Compound  Symmetry  Method  Result
orthorhombic Ba3AsP  Cmmm  r²SCAN+rVV10  3p-projected electron count per P site in the occupied bands 5.0; VBM-referenced center of mass of the occupied P 3p partial DOS -1.30 eV
monoclinic K3GdV2O8  P2_1/m  DFT-HSE06  computed minimum direct band gap 5.29 eV
tetragonal La2HfIr4Si3  P-4m2  DFT-r2SCAN  La 5d partial density of states at the Fermi level per eV per La atom 0.46; La 4f partial density of states at the Fermi level per eV per La atom 0.078; Hf 5d partial density of states at the Fermi level per eV per Hf atom 0.48; Ir 5d partial density of states at the Fermi level per eV per Ir atom 0.24; Si 3p partial density of states at the Fermi level per eV per Si atom 0.28
orthorhombic Ba3Pd2Au3  Cmcm  DFT-r2SCAN  computed energy band gap 0.00 eV
tetragonal SrLa3Au4  P4/mmm  DFT-r2SCAN  C11 93.5 GPa; C12 52.6 GPa; C13 48.8 GPa; C33 98.4 GPa; C44 20.5 GPa; C66 22.3 GPa
monoclinic Ca2AuSn2  C2/m  DFT-r2SCAN  mean ε2 over 800–2500 nm (interband only, no Drude term) 12
orthorhombic SrMnB2O5  Pbca  r²SCAN+U  hole effective mass along the a axis 2.9 m_e; effective hole mass parallel to b 22 m_e
orthorhombic Tl2SrNpF8  Pmmm  DFT-r2SCAN  density of states effective mass for electrons 20 m_e; effective density of states at the conduction band edge at 300 K 2.3e+21 cm⁻³; energy difference from the first conduction band to the next with the same spin 0.00 eV; ΔE from CBM to opposite-spin CBM 0.85 eV; valence-band hole effective mass 6.1 m_e; mh* (DOS) 4.3 m_e
monoclinic Na2VO2(PO4)  P2_1/c  DFT-r2SCAN  energy separation between the two highest valence bands 0.00 eV
trigonal FrRbTeF6  P3  DFT-r2SCAN  hole effective mass in the ab plane 6.5 m_e; c-axis hole effective mass 17 m_e
BaAuGe2  Cmcm  DFT-r2SCAN  computed band gap including spin-orbit coupling 0.00 eV
Hg3Te3SO12  P-1  r²SCAN+rVV10  Bader volume averaged over Hg sites 18.8 Å³; Bader volume averaged over Te sites 18.6 Å³; Bader volume averaged over S sites 3.6 Å³; Bader volume averaged over O sites 14.2 Å³
monoclinic TlIn5Cl6  C2/m  r²SCAN+rVV10  energy above hull (E_hull) 81 meV per atom; crystal binding energy relative to isolated atoms 2.93 eV per atom; density 4.56 g/cm3; energy of formation including the spin-orbit interaction -0.950 eV per atom
cubic Cs2KVBr6  Fm-3m  DFT-HSE06  computed energy band gap 2.82 eV
triclinic C11H13ON4Cl  P1  r²SCAN+SOC  r2SCAN-calculated gap including spin-orbit effects 3.37 eV
tetragonal Cu9Au2Zn  P4/mmm  DFT-r2SCAN  mean ε2 over 800–2500 nm (interband only, no Drude term) 17
Mg2AgAu3  P4/mmm  DFT-r2SCAN  4d-projected electron count per Ag site in the occupied bands 9.9; centroid of the occupied Ag 4d PDOS (EF = 0) -4.63 eV; 5d-projected electron count per Au site in the occupied bands 9.8; centroid of the occupied Au 5d PDOS (EF = 0) -4.79 eV
tetragonal Ca2MgCu3Sn4  P-4m2  DFT-r2SCAN  reflectance at 450 nm 47 %; reflectance at 550 nm 47 %; reflectance at 633 nm 50 %; reflectance at 650 nm 51 %
BaPtO2  Cmcm  DFT-r2SCAN  density of states effective mass for electrons 0.74 m_e; effective density of states at the conduction band edge at 300 K 1.6e+19 cm⁻³; energy separation to the next conduction band 0.80 eV; valence-band hole effective mass 0.85 m_e; mh* (DOS) 7.5 m_e; hole effective density of states (Nv) at 300 K 5.2e+20 cm⁻³
AgHf(BO3)2  C2/c  DFT-r2SCAN  electron effective mass m* 5.80 m_e
monoclinic Sr3Au3Sn8  C2/m  DFT-r2SCAN  DOS at EF with SOC 0.33 per eV per atom
Sr2Au2Ga  C2/c  DFT-r2SCAN  shear modulus 16.4 GPa; Young's modulus E 44.2 GPa; Poisson coefficient 0.35; density 8.19 g/cm3; bulk modulus of elasticity 47.2 GPa; universal elastic anisotropy (AU) 0.51
NaGaGe2O6 clinopyroxene  -  DFT-r2SCAN  density of states effective mass for electrons 0.34 m_e; effective density of states at the conduction band edge at 300 K 5e+18 cm⁻³; energy separation to the next conduction band 2.78 eV; valence-band hole effective mass 3.9 m_e; mh* (DOS) 4.2 m_e; hole effective density of states (Nv) at 300 K 2.1e+20 cm⁻³
monoclinic Y2ScIn3Se6  C2/m  r²SCAN+rVV10  4d-projected electron count per Y site in the occupied bands 1.8; 3d-projected electron count per Sc site in the occupied bands 1.6; 5s-projected electron count per In site in the occupied bands 1.8; VBM-referenced center of mass of the occupied In 5s partial DOS -3.93 eV; 5p-projected electron count per In site in the occupied bands 1.0; 4p-projected electron count per Se site in the occupied bands 4.7
Mo4O4(PO4)5  Cc  DFT-HSE06  largest magnitude of the magnetisation integrated over one Mo-centred atomic sphere 0.41 μB
NiPd3  P63/mmc  DFT-r2SCAN  intraband plasma frequency 4.51 eV; √⟨v_F²⟩ 3.63 ×10⁵ m/s; ρλ 11.4 ×10⁻¹⁶ Ω m²; minimum plasma frequency 3.43 eV; ωp,max 4.96 eV; ρλ along the most favorable axis 10.2 ×10⁻¹⁶ Ω m²
tetragonal Ba2CuTeO6  I4/mmm  DFT-r2SCAN  θCW -59 K
tetragonal Sr4Ag2N  I4/mmm  DFT-r2SCAN  reflectance at 450 nm 35 %; reflectance at 550 nm 37 %; reflectance at 633 nm 34 %; reflectance at 650 nm 35 %
monoclinic AgPd(BF4)2  C2/m  DFT-r2SCAN  pressure derivative of the band gap 10.8 meV/GPa; computed band gap volume deformation potential -0.35 eV; computed direct-gap volume deformation potential aV -0.28 eV; fractional change in magnetic moment per fractional change in volume -0.08; bulk modulus of elasticity 32.9 GPa
Li2CaPuCl8  P-1  r²SCAN+U  first-neighbor distance r(Li–Cl) 2.33 Å; first-neighbor distance r(Pu–Cl) 2.57 Å; first-neighbor distance r(Ca–Cl) 2.68 Å
YCrO4  I41/a  r²SCAN+U  Bader volume averaged over Y sites 11.9 Å³; Bader volume averaged over Cr sites 7.1 Å³; Bader volume averaged over O sites 12.8 Å³
monoclinic CH7N7O4  Pc  r²SCAN+rVV10  first-neighbor distance r(H–N) 1.01 Å; first-neighbor distance r(O–N) 1.22 Å; first-neighbor distance r(C–N) 1.32 Å; nearest-neighbour spacing d(N–N) 1.36 Å